Computed values

When ZnZrRuRh in F-43m is calculated with HSEsol, the average volume per atom is 14.9 Å³ per atom.